Calculated properties

[vdW-DF2] potassium niobate [Amm2, orthorhombic], under 10 GPa: electron effective mass = 0.45 m₀